Within DFT (r2SCAN), a Ga atom (bonded to 4 O; 3.11 Å from the defect) at interstitial H (charge -1; as H on metal; nearest metals In at 1.7 Å, In at 3.0 Å, Ga at 3.1 Å, Ga at 3.3 Å and Ga at 3.6 Å) in amorphous phase of In-Ga-Zn-O with 2:3:1 cation stoichiometry (remark: not checked against measurements; a learned potential made the glass; usually not the lowest form at this charge; without the cell's charged background, about 0.2 eV higher per unit of positive charge; with the core hole its sign may differ) is found to have an initial-state chemical shift of the Ga 1s binding energy from its mean in the defect-free film of -0.10 eV and an initial-state chemical shift of the Ga 1s XPS binding energy from the same atom's defect-free value of -0.14 eV. An O atom (neighbours Ga at 1.81 Å (which has 4 O), Ga at 2.03 Å (6 O), Ga at 2.05 Å (5 O), Ga at 2.19 Å (5 O); 2.34 Å from the defect) at an O vacancy (charge +2; the missing O was bonded to 3 Ga; nearest metals Ga at 2.1 Å, Ga at 2.5 Å, Ga at 2.8 Å, Ga at 3.1 Å and Ga at 3.2 Å) in amorphous ternary oxide containing indium and gallium in a mole ratio of 1 to 5 was studied in r2SCAN ΔSCF (remark: not checked against measurements; a learned potential made the glass; without the cell's charged background, about 0.2 eV higher per unit of positive charge), where its ΔE_B(O 1s) with respect to the pristine-film O average equals 0.37 eV.